When ZrSeS in P3m1 is calculated with r2SCAN, the net magnetic moment μ is 0.0 μB/atom.